First-principles data

formula & space group & theory & mixing enthalpy with respect to P$\bar{6}$2m KS and P$\bar{6}$2m CsS [meV/atom] \\
\hline
CsKS$_{2}$ & P$\bar{6}$2m & r²SCAN & 13.33 \\